Simulation summary

Formula & Space group & Case & Functional & Remark & Result \\
\hline
vitreous As2Se3 & - & one H2O molecule, lowest-energy site in one cell, centered 2.62 Å from the nearest atom of the pristine glass, shortest contact H–Se 2.44 Å & PBE0-D3(BJ) on r²SCAN+rVV10 geometries & not checked against measurements; a learned potential made the glass & E(host + dissolved gas) − E(host) − E(free gas) -0.51 eV \\
hexagonal MoP (molybdenum phosphide) & P-6m2 & Rh in an interstitial position (Rh_{i}) & PBEsol on r²SCAN geometries & not checked against measurements & Rh defect formation energy (reference: elemental bulk Rh) 4.63 eV \\
Mo2C & Pbcn & F trapped at a vacancy of Mo, F next to 3 Mo and 1 C, including the vacancy's formation, F taken from F2 gas, removed Mo referred to the pure element & PBEsol on rescaled r²SCAN geometries & not checked against measurements & energy of solution ΔE_sol (ZPE not included) 1.29 eV; energy of solution corrected for zero-point vibrations using r2SCAN frequencies 1.32 eV \\
WC & P-6m2 & interstitial N, most stable site, N takes a site of C and pushes that atom out, N next to 1 C, host C displaced off the lattice sites, N taken from N2 gas & DFT-r2SCAN & not checked against measurements & energy of solution ΔE_sol (ZPE not included) 3.87 eV; zero-point-corrected energy of solution ΔE_sol 3.96 eV \\
amorphous SnO2 & - & one H2 molecule, at one cell's lowest site, centred 1.55 Å from the nearest atom of the undisturbed glass, closest contact H to O 2.14 Å & PBE0-D3(BJ) on r²SCAN+rVV10 geometries & not checked against measurements; a learned potential made the glass; bonds of the glass change; for the intact gas, which may also react with the glass & E(host + dissolved gas) − E(host) − E(free gas) 0.06 eV \\
bismuth interstitial in amorphous Ru37Ta37N26 & - & seeded in the largest open-volume sites and relaxed, site-averaged & RPBE on r²SCAN geometries & not checked against measurements; a learned potential made the glass & formation energy in the Bi-rich limit (bulk Bi reference) 2.63 eV \\
cubic ScAl & Pm-3m & Y incorporated on the Al sublattice (Y_{Al}), chemical-potential range limited by precipitation of the pure elements or by vacancies forming spontaneously, without other compounds as competing phases & optB86b-vdW on r²SCAN geometries & not checked against measurements & heat of solution of bulk yttrium at the Sc-rich limit 0.70 eV; heat of solution of bulk yttrium at the Al-rich limit 1.65 eV \\
HfC & Fm-3m & Pd on Hf's site & RPBE on r²SCAN geometries & not checked against measurements & solution energy of Pd relative to bulk Pd and bulk Hf 5.28 eV \\
cubic Al3Sc (scandium trialuminide) & Pm-3m & Zr incorporated on the Al sublattice (Zr_{Al}), chemical-potential range limited by precipitation of the pure elements or by vacancies forming spontaneously, without other compounds as competing phases & DFT-r2SCAN & not checked against measurements & heat of solution of bulk zirconium at the Al-rich limit 1.16 eV; heat of solution of bulk zirconium at the Sc-rich limit 0.51 eV \\
phosphorus interstitial in amorphous W36Si14N50 & - & seeded in the largest open-volume sites and relaxed, site-averaged & DFT-r2SCAN & not checked against measurements; a learned potential made the glass; the glass settled further at some sites & formation energy in the P-rich limit (bulk P reference) 0.27 eV \\
Ru2Al3 & I4/mmm & Cr on Al's site, the lowest of the inequivalent sites & DFT-r2SCAN & not checked against measurements & solution energy of Cr relative to bulk Cr and bulk Al 1.55 eV \\
cubic Ni3Al (trinickel aluminide) & Pm-3m & N in an interstitial position (N_{i}), energetically favored site, nitrogen surrounded by 6 Ni, supplied by NH3 decomposition giving off H2 & RPBE on rescaled r²SCAN geometries & not checked against measurements; run without spin, though r2SCAN would give the crystal moments & energy of solution ΔE_sol (ZPE not included) 0.99 eV; energy of solution corrected for zero-point vibrations using r2SCAN frequencies 0.60 eV \\
trigonal Ta2C (tantalum hemicarbide) & P-3m1 & Ga incorporated on the C sublattice (Ga_{C}), chemical-potential range limited by precipitation of the pure elements or by vacancies forming spontaneously, without other compounds as competing phases & RPBE on r²SCAN geometries & not checked against measurements & heat of solution of bulk gallium at the Ta-rich limit 3.68 eV; heat of solution of bulk gallium at the C-rich limit 5.66 eV \\
hexagonal TaSi2 (tantalum disilicide) & P6222 & phosphorus trapped by the silicon vacancy, P with 5 Ta and 7 Si neighbors, including Si vacancy formation, chemical potentials from gaseous P2 for P and the pure element for Si & PBEsol on rescaled r²SCAN geometries & not checked against measurements & energy of solution ΔE_sol (ZPE not included) -1.10 eV; energy of solution corrected for zero-point vibrations using r2SCAN frequencies -1.07 eV \\
hexagonal Ta2AlC & P63/mmc & Au incorporated on the C sublattice (Au_{C}) & RPBE on r²SCAN geometries & not checked against measurements & solution energy of Au relative to bulk Au and diamond 7.93 eV \\
gold interstitial in amorphous Ta2N & - & seeded in the largest open-volume sites and relaxed, site-averaged & DFT-r2SCAN & not checked against measurements; a learned potential made the glass; an estimate, as the glass settled further at some sites & formation energy in the Au-rich limit (bulk Au reference) 0.60 eV \\